WFeB in P6̄2m, #189
functional: r²SCAN
(ρλ)_max (worst transport axis): 37.6 ×10⁻¹⁶ Ω m²

CePrN₂ in R3̄m, #166
functional: r²SCAN
(ρλ)_max (worst transport axis): 40.0 ×10⁻¹⁶ Ω m²

In4Se in I4/m
functional: r²SCAN+rVV10
(ρλ)_max (worst transport axis): 15.3 ×10⁻¹⁶ Ω m²

Cs₃Y₂PaS₆ in C2/m, #12
functional: r²SCAN+rVV10
(ρλ)_max (worst transport axis): 95.0 ×10⁻¹⁶ Ω m²

Sc₂Mo₄In₃C₃ in C2/c, #15
functional: r²SCAN
(ρλ)_max (worst transport axis): 35.2 ×10⁻¹⁶ Ω m²

Ni₄Ir₃Zn in C2/m, #12
functional: r²SCAN
(ρλ)_max (worst transport axis): 13.5 ×10⁻¹⁶ Ω m²
transport spin polarisation: 23 %

Ti₄W₂C₃As₃ in C2/c, #15
functional: r²SCAN
(ρλ)_max (worst transport axis): 30.6 ×10⁻¹⁶ Ω m²

Fe3PdAs4 in Pm
functional: r²SCAN
(ρλ)_max (worst transport axis): 42.1 ×10⁻¹⁶ Ω m²
transport spin polarisation: 68 %

Ti₃NbZn in C2/m, #12
functional: r²SCAN
(ρλ)_max (worst transport axis): 30.2 ×10⁻¹⁶ Ω m²

Mg₄NiPd₂ in R3̄m, #166
functional: r²SCAN
(ρλ)_max (worst transport axis): 12.4 ×10⁻¹⁶ Ω m²

MgPdZn₆ in C2/m, #12
functional: r²SCAN
(ρλ)_max (worst transport axis): 17.0 ×10⁻¹⁶ Ω m²

AgNb₄S₈ in R3m, #160
functional: r²SCAN+rVV10
(ρλ)_max (worst transport axis): 273 ×10⁻¹⁶ Ω m²
transport spin polarisation: 5 %

V2Ru3In in P4/mmm
functional: r²SCAN
(ρλ)_max (worst transport axis): 48.6 ×10⁻¹⁶ Ω m²
transport spin polarisation: 27 %

FeSn₄ in P4/mmm, #123
functional: r²SCAN
(ρλ)_max (worst transport axis): 21.0 ×10⁻¹⁶ Ω m²

ScRuAl in I4mm, #107
functional: r²SCAN
(ρλ)_max (worst transport axis): 484 ×10⁻¹⁶ Ω m²

HfPd6In5 in Cmmm
functional: r²SCAN
(ρλ)_max (worst transport axis): 24.0 ×10⁻¹⁶ Ω m²

Sc2MgAu in P4/mmm
functional: r²SCAN
(ρλ)_max (worst transport axis): 21.7 ×10⁻¹⁶ Ω m²

EuRh6Si4 in P-6m2
functional: r²SCAN
(ρλ)_max (worst transport axis): 21.2 ×10⁻¹⁶ Ω m²
transport spin polarisation: -28 %

Hf₃FeAl₁₂ in P4/mmm, #123
functional: r²SCAN
(ρλ)_max (worst transport axis): 29.3 ×10⁻¹⁶ Ω m²

ZnGa₄Sn in C2/m, #12
functional: r²SCAN
(ρλ)_max (worst transport axis): 14.8 ×10⁻¹⁶ Ω m²

Pd₂CuGe₄ in R3̄m, #166
functional: r²SCAN
(ρλ)_max (worst transport axis): 15.2 ×10⁻¹⁶ Ω m²

Mg₄Sn₅ in I4/mmm, #139
functional: r²SCAN
(ρλ)_max (worst transport axis): 11.7 ×10⁻¹⁶ Ω m²

Zr₃CuAu₂Al₃ in P6̄2m, #189
functional: r²SCAN
(ρλ)_max (worst transport axis): 43.9 ×10⁻¹⁶ Ω m²

TaNi₂Pd in I4/mmm, #139
functional: r²SCAN
(ρλ)_max (worst transport axis): 15.7 ×10⁻¹⁶ Ω m²